Simulation summary

Task: estimate the PBEsol result for Cu<sub>2</sub>CdGeSe<sub>3</sub>Te (Cm) (-0.5% uniaxial strain along [010]).
Answer: energy relative to the unstrained cell 0.109 meV/atom and uniaxial stress, positive in tension -0.311 GPa

Q: What does PBEsol give for CoPd3 (P4/mmm) (+2% biaxial strain in the (001) plane, other dimensions held) (remark: doubtful)?
A: The energy relative to the unstrained cell is 14.04 meV/atom.

Task: estimate the PET-OMat-S (machine-learned potential) result for LiScNiSi (F-43m) (-1.2% biaxial strain in the (001) plane).
Answer: energy relative to the unstrained cell 2.651 meV/atom and mean in-plane stress, positive in tension -2.719 GPa

Q: What does r2SCAN give for ordered Mg<sub>0.25</sub>Zn<sub>0.25</sub>Cd<sub>0.5</sub>Te (Cm) (+3% biaxial strain in the (010) plane)?
A: The energy relative to the unstrained cell is 13.33 meV/atom and the mean in-plane stress, positive in tension is 2.119 GPa.